Simulation summary

According to r2SCAN+rVV10, the etch step (*O)4Si + H2O(g) → (*O)3Si(OH) + *OH (H2O breaking the Si-O back bond) on bare α-quartz SiO2(0001), closed by siloxane bridges (simulation cell of 1.44 nm²) has a length of the new Si-O bond in the product of 1.68 Å and a length of the new O-H bond in the product of 0.97 Å.